{"compound": "B1 N3 Sc2", "space_group": "C2/m, monoclinic", "method": "DFT (PBEsol)", "lowest ω_opt(Γ) (< 0 if imaginary) [cm-1]": -298.1}
{"compound": "cubic TiC", "system": "uniaxial strain ∥ [110]: +1.5%, transverse dimensions constant", "method": "MEAM (force field)", "lowest ω_opt(Γ) (< 0 if imaginary) [cm-1]": 685.7}
{"compound": "1T-SnSe2", "space_group": "P-3m1", "method": "HSE06+D3", "lattice parameter along the a axis [angstrom]": 3.813, "lattice constant c [angstrom]": 6.352, "crystal density [g/cc]": 5.744, "mean nearest-neighbour (NN) spacing [angstrom]": 2.699, "shortest center-to-vertex distance in the Sn coordination polyhedron [angstrom]": 2.699, "maximum distance from Sn to its first-shell neighbors [angstrom]": 2.699, "experiment": "a = 3.799 Å (CdI2 type (C6)), density = 6.01 g/cm³ (trigonal)"}
{"compound": "Co2 Ni1 Pt1 Ru2", "space_group": "P4/mmm, tetragonal", "method": "r2SCAN+SOC", "average DOS within approximately ±0.2 eV of the Fermi level [states/eV per atom]": 0.976, "maximum spin magnetic moment on a single atom [μ_B]": 2.126, "magnitude of the largest atomic orbital magnetic moment [μ_B]": 0.089}
{"compound": "Ga1 In5 S3 Se3", "space_group": "P3m1, trigonal", "method": "HSE06+D3(BJ)", "elastic tensor component C13 [GPa]": 15.44, "elastic tensor component C33 [GPa]": 44.72, "elastic tensor component C44 [GPa]": 13.46, "Poisson's ratio (Hill)": 0.259}
{"compound": "Na2LiP", "space_group": "P63/mmc", "method": "LDA (VWN)", "hole eff. mass (directional harmonic avg.) [m_e]": 0.461}
{"compound": "Ir1 Mo3 Nb3 Ru1", "space_group": "Pmm2, orthorhombic", "method": "HSEsol", "calculated electronic band gap [eV]": 0.00}
{"compound": "Ag2 Cu1 In1", "space_group": "P4/mmm, tetragonal", "method": "DFT (PBEsol)", "lowest ω_opt(Γ) (< 0 if imaginary) [cm-1]": 80.36}